When a La–F defect pair (La_Hf–F_O) in polar orthorhombic HfO2 (space group Pca2_1) (charge +1, spin 1/2, on the O site with 3 Hf at a mean 2.10 Å, about C1 symmetry, nucleus: Hf with 7 O at 2.02 to 2.26 Å, 2.1 Å from the atom with the most spin) is calculated with DFT-HSE06 (remark: a lower, rearranged state exists; the electron may be partly the host's own; the isotropic part lacks core polarization), the Hf-177 isotropic HFCC is -25.4 MHz and the ¹⁷⁷Hf anisotropic hyperfine parameter b (A∥ = a + 2b) is -0.85 MHz.